First-principles data

Calculations on the reaction Ru(EtCp)(dmpd) → C14H19Ru* + H* (by C-H scission, with the H going to the surface's N; Ru(EtCp)(dmpd) = (2,4-dimethylpentadienyl)(ethylcyclopentadienyl)ruthenium) on distorted bare cubic TaN(100) surface (1.54 nm² surface unit cell) with r2SCAN+rVV10 (remark: a structure isn't fully relaxed; the ideal slab's distortion is peculiar to this cell) yield a q_Bader of the reacting Ta atom at the transition state of 2.30 e, a q_Bader of the reacting N atom at the transition state of -1.66 e, a q_Bader of the reacting C atom at the transition state of -0.64 e and a q_Bader of the reacting H atom at the transition state of 0.34 e.